Calculated properties

DFT-r2SCAN run on Ca2InAsN4 (Pmn21), (110) surface finished: VBM depth below vacuum = 3.4 eV